| Formula | Space group | Functional | Result |
|---|---|---|---|
| C3N2Nb4 | C2/m | PET-OMat-S (machine-learned potential) | E_form -0.43 eV atom⁻¹ |
| CoFe | C2/m | PBE | unit-cell parameter a 9.017 angstrom; lattice parameter b 2.827 angstrom; c lattice constant 8.070 angstrom; interaxial angle β in the conventional cell 117.0 deg |